We ran r2SCAN on Zr substituting for W at the unstable stacking fault for 1/2[11-1] slip on (112) in cubic wolfram (W) (Im-3m, #229) and found that its net atomic charge of Zr from Bader analysis, site nearest the fault plane is 1.28 e, its d<sub>min</sub>(Zr–X) at the site nearest the fault plane, X = any neighboring atom is 2.782 Å, its QTAIM charge of Zr at a site remote from the fault is 1.29 e, its Zr nearest-neighbour distance far from the fault plane is 2.788 Å and its relaxation volume far from the fault is 4.2 Å3.

We ran HSE06-D3(BJ)//r2SCAN+rVV10 on the reaction Cu* + SiCl4(g) → [1 Si in Cu's place, with 2 Cl adsorbed]* + CuCl2(g) at a top Cu atom (originally bonded to 3 O) on bare CuO(111) (1.39 nm² cell) (remark: not checked against measurements; another spin state is close in energy; electrons also move or pair; its electronic state is in doubt; r2SCAN+rVV10 distorts this crystal's cell) and found that its energy of reaction for the conversion is -1.85 eV.

When the initial uptake of tricarbonyl(trimethylenemethane)ruthenium after the inhibitor acetic acid (100 Pa; a full layer wherever it stays) on disordered RuO2 layer on Ru(0001), with 3.8 OH per nm² (a model of ruthenium's native oxide) versus amorphous SiO2 with 4.1 OH per nm² (precursor at 10 Pa) is calculated with transition-state theory on optB88-vdW//r2SCAN+rVV10 (no better than guessing on published processes) (remark: r2SCAN+rVV10 missed its lab check on sticking probabilities; first steps on ideal surfaces, not a film's selectivity; one patch of a glass that a learned potential made; the limits are for a further step that takes 1 s or no time; the reference surface relaxed to a lower form; the slab has a lower form; this approach missed its lab check on selectivity; uptake on SiO2 may be too high; uptake on oxidised Ru is rough), the lower limit of the base-10 logarithm of the rate of uptake on oxidised Ru relative to that on SiO<sub>2</sub> at 150 °C is 2.1 and the upper limit of lg(R_Ru,ox/R_SiO<sub>2</sub>) at T = 150 °C is 3.7.

We ran rev-vdW-DF2//r2SCAN+rVV10 on the Al(111) surface carrying 3.6 adsorbed iodine atoms per nm², with no termination before adsorption (0.83 nm² supercell) (remark: r2SCAN+rVV10 missed its lab check on level shifts) and found that its φ is 4.76 eV and its work function shift with respect to the unmodified surface is 0.52 eV.

When polar orthorhombic ZrO<sub>2</sub> (space group Pca2_1) with 6.25% of the cations replaced by Gd and 6.25% by Nb (σ = 0, Zr<sub>28</sub>Gd<sub>2</sub>Nb<sub>2</sub>O<sub>64</sub> SQS (one configuration), lowest path found for P reversal of 32 f.u., no constraint on the path) is calculated with LDA (remark: not checked against measurements), the energy barrier to polarisation reversal, ΔE<sub>b</sub> is 24.0 meV per formula unit.

We ran r2SCAN on H interstitial close to the Si(001)/Si<sub>3</sub>N<sub>4</sub> interface (0.3 Å into the Si from interface 2, bonded to 1 N at charge +1, bonded to 1 N at charge -1) (remark: one site in one model; one charge is only metastable; the H stays a proton, with its electrons on the stack's own atoms; the same calculation in HSE06 missed its lab check) and found that its trap energy E<sub>T</sub> − E<sub>V</sub> for the 0/-1 transition, referenced to the Si valence band is 0.97 eV.

We ran harmonic transition-state theory on rev-vdW-DF2 on TiI4* + SiH3* → TiI3* + SiH3I* on C54-TiSi2(111) (Si termination) (remark: this method missed its lab check on barriers) and found that its 200 °C forward rate constant per site at unit coverages, log10(k/s⁻¹) is 7.3, its 300 °C forward rate constant per site at unit coverages, log10(k/s⁻¹) is 8.1 and its 400 °C forward rate constant per site at unit coverages, log10(k/s⁻¹) is 8.7.

We ran r2SCAN+rVV10 on HBr(ads) on clean Cu(111) (coverage 1.14 per nm², reacted: split into Br (on Cu) and H (on Cu), 1 Br-H bond opened) (remark: this method missed its lab check; other products may be lower) and found that its adsorption energy of the reacted state relative to the gas-phase molecule (negative if exothermic) is -1.99 eV.

We ran B3LYP-D4/C-PCM with 12 explicit outer waters on [Fe(C<sub>4</sub>H<sub>5</sub>O<sub>4</sub>)(OH)(H<sub>2</sub>O)<sub>4</sub>]⁺(aq) (octahedral, sextet, ligand bound by 1 carboxyl O, protonated at carboxyl O; ligand, in any protonation state: succinate) and found that its mean Fe–O_carboxyl distance is 2.019 Å, its ⟨r(Fe–O<sub>OH</sub>)⟩ is 1.892 Å, its average Fe–O distance to the coordinated water molecules is 2.101 Å, its no. of H-bonds donated to outer H₂O is 8 and its number of hydrogen bonds accepted from outer-sphere water molecules is 5.

We ran r2SCAN-D4//ωB97X-D3(BJ) on the gas-phase ion-pair formation e⁻ + Zn(EtCp)2 → Zn(EtCp)⁺ + EtCp⁻ + e⁻ (remark: not checked against measurements) and found that its 0 K thermochemical limit for the reaction is 8.33 eV.

When the gas-phase dissociative electron attachment e⁻ + InH2(NMe3) → InH2⁻ + NMe3 is calculated with B2GP-PLYP-D3(BJ)//ωB97X-D3(BJ) (remark: not checked against measurements), the 0 K thermochemical limit for the reaction is -0.49 eV.

We ran r2SCAN+rVV10 with HSE06 band edges on a P<sub>i</sub> center in rhombohedral moly disulfide (optimal growth conditions for doping, P at 0 eV on a chemical-potential scale where the pure element is 0) (remark: a lower state may be missing; an unsure finite-size correction; not checked against measurements) and found that its formation energy (charge +3, Fermi level at VBM) is 3.25 eV.